According to RPBE, Ti diffusion within the Σ5 symmetric tilt grain boundary with (310) boundary plane and [001] tilt axis in fcc Rh (remark: the same calculation in r2SCAN missed its lab check; may depend on the cell's width) has an Em(Ti_i) along [001], interstitial or interstitialcy of 0.39 eV and an Em(Ti_i) along [1-30], interstitial or interstitialcy of 0.44 eV.